DFT results

## Cs4Th2(P2S6)3 (space group P-1)
r²SCAN+rVV10 results
NN P–S separation: 1.97 Å
NN Th–S separation: 2.83 Å
NN Cs–S separation: 3.44 Å

## AgMgRuF₆ (space group P3̄1c)
DFT-r2SCAN results
NN Mg–F separation: 2.00 Å
NN Ru–F separation: 2.01 Å
NN Ag–F separation: 2.44 Å

## FrAlBr4 (space group Pnma)
r²SCAN+rVV10 results
NN Al–Br separation: 2.30 Å
NN Fr–Br separation: 3.74 Å

## K₃Os₂P₃ (space group P2₁/m)
DFT-r2SCAN results
NN Os–P separation: 2.27 Å
NN K–P separation: 3.09 Å

## Pd₆P (space group P2₁/c)
DFT-r2SCAN results
NN Pd–P separation: 2.26 Å

## Y2Mg2Cu (space group Ibam)
DFT-r2SCAN results
nearest-neighbour spacing d(Cu–Cu): 2.76 Å
NN Mg–Cu separation: 2.77 Å
NN Y–Cu separation: 2.96 Å

## Zr₂TiNbO (space group P4/mmm)
DFT-r2SCAN results
NN Ti–O separation: 1.99 Å
NN Zr–O separation: 2.30 Å
NN Zr–Nb separation: 3.04 Å

## C₇H₅Cl₅OTi (space group P1̄)
r²SCAN+rVV10 results
NN H–C separation: 1.08 Å
NN C–O separation: 1.23 Å
nearest-neighbour spacing d(C–C): 1.38 Å
NN C–Cl separation: 1.73 Å
NN Ti–O separation: 2.08 Å
NN Ti–Cl separation: 2.21 Å

## Ag₃Cu₄F₁₂ (space group C2/m)
r²SCAN+U results
NN Cu–F separation: 1.90 Å
NN Ag–F separation: 2.22 Å

## NaAu(IO₃)₄ (space group P1)
DFT-r2SCAN results
NN I–O separation: 1.80 Å
NN Au–O separation: 1.98 Å
NN Na–O separation: 2.49 Å

## SrScAsH₂ (space group Cmcm)
DFT-r2SCAN results
NN Sc–H separation: 2.04 Å
NN Sr–H separation: 2.52 Å
NN Sc–As separation: 2.72 Å

## HfVIr (space group Imma)
DFT-r2SCAN results
nearest-neighbour spacing d(V–V): 2.48 Å
NN V–Ir separation: 2.57 Å
NN Hf–V separation: 2.95 Å

## TlPtF₆ (space group R3̄)
DFT-r2SCAN results
NN Pt–F separation: 1.90 Å
NN Tl–F separation: 2.19 Å

## ZnHfN₂ (space group I4̄2d)
DFT-r2SCAN results
NN Hf–N separation: 2.05 Å
NN Zn–N separation: 2.07 Å

## Y₃Mg₃RhIr₂ (space group P6̄2m)
DFT-r2SCAN results
NN Mg–Rh separation: 2.68 Å
NN Mg–Ir separation: 2.80 Å
NN Y–Ir separation: 2.98 Å

## RbNaNpF₆ (space group P3̄1c)
DFT-r2SCAN results
NN Np–F separation: 2.17 Å
NN Na–F separation: 2.31 Å
NN Rb–F separation: 2.83 Å

## cubic scandium trihydride
DFT-r2SCAN results
nearest-neighbour spacing d(H–H): 2.06 Å
NN Sc–H separation: 2.06 Å

## La2FeInO6 (space group P21/c)
r²SCAN+U results
NN Fe–O separation: 2.03 Å
NN In–O separation: 2.16 Å
NN La–O separation: 2.39 Å

## Tl₄Cu₃F₁₀ (space group I4/mmm)
r²SCAN+U results
NN Cu–F separation: 1.89 Å
NN Tl–F separation: 2.84 Å

## Mo3Cr13 (space group Amm2)
DFT-r2SCAN results
nearest-neighbour spacing d(Cr–Cr): 2.57 Å
NN Mo–Cr separation: 2.60 Å

## CuTi₂O₂(PO₄)₂ (space group P2₁/c)
DFT-r2SCAN results
NN P–O separation: 1.53 Å
NN Ti–O separation: 1.75 Å
NN Cu–O separation: 1.95 Å

## Ta5Rh (space group P4/mmm)
DFT-r2SCAN results
NN Ta–Rh separation: 2.79 Å
nearest-neighbour spacing d(Ta–Ta): 2.83 Å

## SrZrWO₆ (space group P3̄1c)
DFT-r2SCAN results
NN W–O separation: 1.92 Å
NN Zr–O separation: 2.09 Å
NN Sr–O separation: 2.55 Å

## T2-MgAl₂C₂
DFT-r2SCAN results
NN Al–C separation: 2.00 Å
NN Mg–C separation: 2.50 Å